Calculated properties

When CrTaMo2O10 in P4/n is calculated with r2SCAN+U, the calculated smallest direct band-gap energy Eg,dir is 1.80 eV and the calculated electronic band gap Eg with SOC included is 1.80 eV.